According to HSE06 at r2SCAN's lattice, N_As–Zn_Ga in zinc-blende GaAs (F-43m) (charge -1, C3v symmetry) has a mean bond length d_N–Ga from the defect N to its 3 nearest Ga atoms (64-atom host supercell, 1×1×1 k-mesh) of 2.024 angstrom.